Compound & Symmetry & System & Method & Result \\
\hline
YNbN2 & P63/mmc & holes & HSE06 with spin–orbit coupling & Seebeck coefficient S at T = 600 K and doping concentration 1e+18 cm⁻³ 243 μV/K; Seebeck coefficient S at T = 600 K and doping concentration 1e+19 cm⁻³ 214 μV/K; Seebeck coefficient S at T = 600 K and doping concentration 1e+20 cm⁻³ 77 μV/K \\
CdIn4P4S & R3m & holes & HSE06 with spin–orbit coupling & Seebeck coefficient S at T = 900 K and doping concentration 1e+18 cm⁻³ 620 μV/K; Seebeck coefficient S at T = 900 K and doping concentration 1e+19 cm⁻³ 423 μV/K; Seebeck coefficient S at T = 900 K and doping concentration 1e+20 cm⁻³ 233 μV/K; Seebeck coefficient S at T = 900 K and doping concentration 1e+21 cm⁻³ 94 μV/K \\
Ca$_{2}$N$_{2}$Se & P-1 & - & r²SCAN and HSE06 & static k value 12.4 \\
IrSe2F & R3m & at 600 K & r²SCAN+rVV10 & lattice thermal conductivity along the a axis 5.7 W/mK; lattice thermal conductivity along the b axis 5.7 W/mK \\